DFT results

Q: What does GGA-PBEsol give for Ba-substituted Pbca Hf₀.₅Zr₀.₅O₂ (antipolar orthorhombic), Ba/(all cations) = 3.12%, compensating O vacancy site fraction = 1.56% (coherent with the (111) plane of the polar phase at -1% biaxial strain, in its own most stable orientation, one SQS supercell (Zr₁₆Hf₁₅BaO₆₃)) (remark: not checked against measurements)?
A: The relative energy with respect to the ferroelectric Pca2_1 film is -19.4 meV per formula unit.

Task: estimate the GGA-PBEsol result for Ga-doped m-ZrO₂ (P21/c), 6.25 cat% Ga, with 1.56% compensating O vacancies (coherent with the (001) plane of the polar phase at +3% biaxial strain, in its own most stable orientation, one SQS supercell (Zr₃₀Ga₂O₆₃)) (remark: not checked against measurements; the polar phase is strongly distorted).
Answer: relative energy with respect to the ferroelectric Pca2_1 film -101.0 meV per formula unit

Q: What does GGA-PBEsol give for the polar Pca2₁ phase of ZrO₂ with 6.25 cat.% La and compensating vacancies on 1.56% of O sites (coherent with the (001) plane of the polar phase at +2% biaxial strain, in its own most stable orientation, one SQS supercell (Zr₃₀La₂O₆₃)) (remark: not checked against measurements)?
A: The relative energy with respect to the ferroelectric Pca2_1 film is -13.1 meV per formula unit.

Q: What does r2SCAN meta-GGA give for the polar Pca2₁ phase of ZrO₂ with 12.5 cat.% Ce (coherent with the (111) plane of the polar phase at -2% biaxial strain, in its own most stable orientation, one SQS supercell (Zr₂₈Ce₄O₆₄)) (remark: not checked against measurements)?
A: The relative energy with respect to the ferroelectric Pca2_1 film is -0.4 meV per formula unit.